Simulation summary

scalar-relativistic r2SCAN predicts that the vanadium–yttrium neutral-atom pair in isolation (lowest electronic state found, spin-unrestricted) has a net number of unpaired electrons at 1.8 Å of 2.
scalar-relativistic MP2 gives an isolated pair of neutral Mn and Os atoms (lowest electronic state found, spin-unrestricted) (remark: unlike r2SCAN's) a net number of unpaired electrons at 1.4 Å of 1.
scalar-relativistic ωB97M-V predicts that the lanthanum–iridium neutral-atom pair in isolation (lowest electronic state found, spin-unrestricted) (remark: unlike r2SCAN's) has a net number of unpaired electrons at 0.6 Å of 2.
scalar-relativistic LDA gives an isolated neutral B–B atom pair (lowest electronic state found, spin-unrestricted) (remark: unlike r2SCAN's) a net number of unpaired electrons at 1 Å of 2.
scalar-relativistic CCSD(T) predicts that the iridium–lead neutral-atom pair in isolation (lowest electronic state found, spin-unrestricted) (remark: unlike r2SCAN's) has a net number of unpaired electrons at 0.45 Å of 3.
scalar-relativistic PBE0 predicts that the tin–lanthanum neutral-atom pair in isolation (lowest electronic state found, spin-unrestricted) (remark: unlike r2SCAN's) has a net number of unpaired electrons at 0.6 Å of 5.
scalar-relativistic ωB97M-V predicts that the nickel–xenon neutral-atom pair in isolation (lowest electronic state found, spin-unrestricted) (remark: unlike r2SCAN's) has a net number of unpaired electrons at 0.4 Å of 2 and a net number of unpaired electrons at 0.6 Å of 0.00.
scalar-relativistic r2SCAN predicts that the boron–cadmium neutral-atom pair in isolation (lowest electronic state found, spin-unrestricted) has a net number of unpaired electrons at 0.9 Å of 3, a net number of unpaired electrons at 1 Å of 3, a net number of unpaired electrons at 1.1 Å of 3, a net number of unpaired electrons at 1.2 Å of 3, a net number of unpaired electrons at 1.3 Å of 3 and a net number of unpaired electrons at 1.4 Å of 3.
scalar-relativistic ωB97M-V predicts that an isolated pair of neutral Ti and Bi atoms (lowest electronic state found, spin-unrestricted) (remark: unlike r2SCAN's) has a net number of unpaired electrons at 1.2 Å of 1 and a net number of unpaired electrons at 2 Å of 1.
scalar-relativistic r2SCAN predicts that the palladium–lead neutral-atom pair in isolation (lowest electronic state found, spin-unrestricted) has a net number of unpaired electrons at 0.4 Å of 0.00, a net number of unpaired electrons at 0.45 Å of 0.00, a net number of unpaired electrons at 0.5 Å of 2, a net number of unpaired electrons at 0.7 Å of 2, a net number of unpaired electrons at 0.8 Å of 2 and a net number of unpaired electrons at 0.9 Å of 2.
scalar-relativistic CCSD(T) gives the carbon–tungsten neutral-atom pair in isolation (lowest electronic state found, spin-unrestricted) (remark: unlike r2SCAN's) a net number of unpaired electrons at 0.6 Å of 0.00.
scalar-relativistic ωB97M-V gives the chromium–silver neutral-atom pair in isolation (lowest electronic state found, spin-unrestricted) (remark: unlike r2SCAN's) a net number of unpaired electrons at 1.2 Å of 1 and a net number of unpaired electrons at 1.3 Å of 3.